First-principles data

r2SCAN+D3(BJ) gives Ga1 S2 Sb3 Se2 Te2 (space group Cm) a mean distance from the Ga site to its 6 nearest neighbours of 2.662 Å.

PBEsol+D3 gives Ba3OS2 (space group P-3m1) (P-3m1 order with 17% unlike pairs) (remark: doubtful: it includes the strain energy of another functional's geometry) an energy relative to the P-3m1 order with 33% unlike pairs of -1.128 meV/atom.

r²SCAN predicts that Nb5CoZn4 (space group P4/mmm) has a transverse speed of sound in a polycrystal of 2.876 km/s and an elastic Debye temperature of 382.7 K.

mBJ gives Be1 P2 (space group P2₁/c) (under 10 GPa pressure) (remark: doubtful) a mean electron mass of 0.46 m_e.

GGA-PBE predicts that As5 Ca2 Co6 (space group I4/mmm) has a largest spin moment on one atom of 0.510 μB.

MACE-MPA-0 (machine-learned potential) predicts that ordered NiGe₀.₅Si₀.₅ (space group P2₁) has a volume of 12.1 Å³/atom.

r²SCAN gives Co1 Fe4 Ni1 Pd2 (space group I4/mmm) an elastic constant C13 of 159.6 GPa, an elastic constant C33 of 250.2 GPa, an elastic constant C44 of 94.45 GPa, a largest spin moment on one atom of 3.134 μB, an orbital moment of the most magnetic element of 0.060 μB and a Poisson's ratio (Hill average) of 0.352.

r²SCAN predicts that Cs1 Fe1 Mn1 O6 (space group P3̄1c) (remark: not the ground state) has a largest spin moment on one atom of 2.424 μB and an energy relative to the P-31m order of 0.210 meV/atom.

r²SCAN predicts that Au1 O4 S1 (space group I4̄) (remark: doubtful: a missing or small moment may come from starting with too little spin, or none) has a density of states within about 0.2 eV of the Fermi level of 0.680 states/eV per atom.

GGA-PBEsol gives Ca1 Mg1 Sb1 (space group I4/mmm) (uniaxial [001] strain of -2%) a volume of 25.7 Å³/atom.

r²SCAN predicts that Au9 Bi2 In3 Sb1 (space group R3) (under 8 GPa pressure) has a density of states within about 0.4 eV of the Fermi level of 0.313 states/eV per atom.

r2SCAN+rVV10 predicts that Re3 Se2 Te4 (space group P6̄m2) has a density of states within about 0.2 eV of the Fermi level of 0.492 states/eV per atom, a spin polarisation near the Fermi level of 71.38 % and a largest spin moment on one atom of 0.904 μB.